## rhombohedral scandium indium nitride (Sc6InN7) (space group R-3m), (0001) in-plane biaxial strain of -3%
MACE-MPA-0 (machine-learned potential) results
cell volume per atom: 11.2 Å3/atom

## trigonal ordered InP0.5Sb0.5 (space group P3m1), ordered P3m1 structure with 38% unlike-atom pairs
r2SCAN results
configurational energy relative to the ordered P3m1 structure containing 25% unlike pairs: 1.334 meV per atom

## monoclinic Cr3Se4
PBEsol results
magnetization M: 1.42 Bohr magnetons per atom

## SnGe (space group P63mc), at 6 GPa
PET-MAD-S 1.6 (machine-learned potential) results
enthalpy difference with respect to the Pmma structure: -30.48 meV per atom

## monoclinic As8BGa7 (space group Pm)
r2SCAN results
formation energy: -0.36 eV/atom

## tetragonal ordered Sn0.5Si0.5O2 (space group P-421m), at the lattice parameters of SnGeO4
PBE results
remark: doubtful
mean high-frequency relative permittivity: 4.691
isotropically averaged refractive index n(λ → ∞): 2.166

## Sc4RuZnGa2 (space group R-3m), -1.5% uniaxial strain along [0001]
PET-OMAD-S (machine-learned potential) results
ΔE vs. the undeformed cell: 2.301 meV per atom
tension-positive uniaxial stress: -2.844 GPa

## orthorhombic Ga2InP2Sb (space group Imm2)
PBE results
remark: doubtful: it includes the strain energy of another functional's geometry
formation energy: -0.22 eV/atom

## trigonal gallium aluminum nitride (Ga5AlN6) (space group P3m1), at the lattice parameters of In5AlN6
HSE06@PBE results
computed smallest direct gap: 1.338 eV

## monoclinic ordered In0.75Ga0.25N (space group C2/m)
GLLB-SC results
remark: doubtful
hole effective mass (harmonic mean over directions): 0.636 mₑ

## tetragonal hafnium zirconium cobalt boride (HfZrCo6B) (space group P4mm), (100) in-plane biaxial strain of -1.2%
PBE results
near-Fermi-level density of states (DOS, window half-width ≈ 0.2 eV): 0.684 states/eV per atom
DOS spin polarization near E_F: -60.65 %
largest atomic spin magnetic moment: 0.756 μB
ΔE vs. the undeformed cell: 3.895 meV per atom
average in-plane stress (tensile positive): -4.423 GPa

## beta-MnNi, (001) in-plane biaxial strain of +2%
PBE results
lowest Γ-point phonon frequency excluding acoustic modes (imaginary reported as negative): 228.7 cm⁻¹

## tetragonal ordered In0.5Al0.5Sb (space group P-4m2), ε_[100] = +1%, uniaxial
mBJ results
remark: doubtful
CBM effective mass: 0.08 mₑ

## RbHg3CoF9 (space group P-6c2)
PBE+U results
magnetization M: 0.21 Bohr magnetons per atom

## MgNiH2 (space group P4/mmm), +1% biaxial strain in the (001) plane
PBE results
cell volume per atom: 8.9 Å3/atom

## rhombohedral intermetallic NbAg (space group R-3m)
PET-OMAD-S (machine-learned potential) results
cell volume per atom: 17.0 Å3/atom